Computed values

MS2 run on AlAu (R-3m) finished: density of states N(E) averaged over approximately E_F ± 0.2 eV = 0.352 states/eV per atom